Calculated properties

At the r2SCAN shifted to the HSE06 gap level, BaCuF5 (space group C2/m) shows a refractive index at long wavelengths of 1.74, an electronic permittivity of 3.02, a refractive index at 589 nm of 1.80, a birefringence at long wavelengths of 0.216, a birefringence at 589 nm of 0.286 and a Abbe number of 14. According to r2SCAN shifted to the HSE06 gap, Cs₂PdIrO₆ (space group P-3m1) has a refractive index at long wavelengths of 2.28, an electronic permittivity of 5.20, a refractive index at 589 nm of 2.79, a birefringence at long wavelengths of 0.607, a birefringence at 589 nm of 1.245 and an onset of direct absorption at 1 per μm of 2.18 eV. According to r2SCAN shifted to the HSE06 gap, SrAg₃F₆ (space group Cmmm) has a refractive index at long wavelengths of 2.00, an electronic permittivity of 4.00, a refractive index at 589 nm of 1.42, a birefringence at long wavelengths of 0.280, a birefringence at 589 nm of 0.761 and an onset of direct absorption at 1 per μm of 1.43 eV. According to r2SCAN+rVV10 shifted to the HSE06 gap, CsAgPb₂Cl₆ (space group P1) has a refractive index at long wavelengths of 1.96, an electronic permittivity of 3.84, a refractive index at 589 nm of 2.03, a birefringence at long wavelengths of 0.051, a birefringence at 589 nm of 0.062 and a Abbe number of 18. According to r2SCAN shifted to the HSE06 gap + SOC, CsCaI₂Cl (space group P4/mmm) has a refractive index at long wavelengths of 1.79, an electronic permittivity of 3.20, a refractive index at 589 nm of 1.83, a birefringence at long wavelengths of 0.047, a birefringence at 589 nm of 0.055 and a Abbe number of 29. At the r2SCAN+rVV10 shifted to the HSE06 gap level, C₂₂H₂₈I₂N₄Ni (space group P-1) shows a refractive index at long wavelengths of 1.75, an electronic permittivity of 3.06, a refractive index at 589 nm of 1.79, a birefringence at long wavelengths of 0.178, a birefringence at 589 nm of 0.191 and a Abbe number of 30. According to r2SCAN shifted to the HSE06 gap, AlCr₅Se₈ (space group F-43m) has a refractive index at long wavelengths of 3.48, an electronic permittivity of 12.1, a refractive index at 589 nm of 2.62, an onset of direct absorption at 1 per μm of 1.27 eV, a computed onset above band gap of 0.41 eV and an onset of direct absorption at 10 per μm of 1.30 eV. According to r2SCAN shifted to the HSE06 gap, KNaPa₂O₆ (space group R3) has a refractive index at long wavelengths of 1.92, an electronic permittivity of 3.69, a refractive index at 589 nm of 1.96, a birefringence at long wavelengths of 0.001, a birefringence at 589 nm of 0.001 and a Abbe number of 36. At the r2SCAN shifted to the HSE06 gap level, DySnF7 (space group P21) shows a refractive index at long wavelengths of 1.45, an electronic permittivity of 2.11, a refractive index at 589 nm of 1.46, a birefringence at long wavelengths of 0.014, a birefringence at 589 nm of 0.015 and a Abbe number of 91. At the r2SCAN shifted to the HSE06 gap level, PtSnTe (space group Pca2₁) shows a refractive index at long wavelengths of 5.06, an electronic permittivity of 25.6, a refractive index at 589 nm of 5.47, a birefringence at long wavelengths of 0.084, a birefringence at 589 nm of 0.395 and an onset of direct absorption at 1 per μm of 0.55 eV. According to r2SCAN shifted to the HSE06 gap, SrCaH₄ (space group Pnma) has a refractive index at long wavelengths of 1.93, an electronic permittivity of 3.71, a refractive index at 589 nm of 1.99, a birefringence at long wavelengths of 0.031, a birefringence at 589 nm of 0.040 and a Abbe number of 20. Measurements on KLiSi2O5 (phase not stated) find a refractive index of 1.54 (at 589 nm, middle principal value). At the r2SCAN shifted to the HSE06 gap level, KLiSi₂O₅ (space group P2₁) shows a refractive index at long wavelengths of 1.54, an electronic permittivity of 2.37, a refractive index at 589 nm of 1.55, a birefringence at long wavelengths of 0.014, a birefringence at 589 nm of 0.014 and a Abbe number of 78.